Calculated properties

SevenNet-0+D3(BJ) (machine-learned potential) run on monoclinic In3Ga3SSe5 (Cm), under biaxial strain of +0.5% in the (001) plane finished: energy relative to the unstrained cell = 0.217 meV/atom, mean in-plane stress, positive in tension = 0.261 GPa
vdW-DF2 run on monoclinic ScHfZr3 (Cm), under biaxial strain of +1.6% in the (001) plane finished: volume = 24.5 Å³ per atom